Simulation summary

We ran HSE06 hybrid DFT on an O atom (bonded to 2 Si at 1.70 to 1.71 Å and 1 Hf at 2.33 Å; 1.4 Å into the amorphous SiO2 from the interface) in a stack of bilayer of a-HfO$_{2}$ on top of a-SiO$_{2}$ (remark: one small model of the interface) and found that its q_O (IAO, ground state) is -0.88 e.
We ran HSE06 hybrid DFT on an O atom (bonded to 1 Si at 1.53 Å; 0.0 Å from the defect's centre; 5.5 Å into the amorphous SiO2 from the interface) at an O dangling bond (backed by one Si) (charge -1; 5.5 Å into the amorphous SiO2 from the interface) in a stack of structural model 3 of SiO$_{2}$ on (001)-oriented Si (remark: one small model of the interface) and found that its q_O (IAO, ground state) is -1.06 e.
When an O atom (bonded to 2 Si at 1.61 Å with an angle of 141°; 3.0 Å into the amorphous SiO2 from the Si/SiO2 interface at the channel's upper face) in a stack of HfO$_{2}$/SiO$_{2}$/Si(001) stack with Al doping in the dielectric is calculated with HSE06 hybrid DFT (remark: one small model of the interface), the q_O (IAO, ground state) is -0.93 e.